Simulation summary

[HSE06 hybrid DFT] GaAs, As_{Ga}-V_{Ga} associate, charge 0, spin 1/2, about C1 symmetry, nucleus: As with 3 Ga at 2.43 to 2.46 Å, with the most spin (remark: probably depends on the cell's size; the isotropic part lacks core polarization; in a test radical the isotropic part was over 25% off the all-electron value): ⁷⁵As isotropic hfcc = 378 MHz, ⁷⁵As anisotropic hyperfine constant b (A∥ = a + 2b) = 162 MHz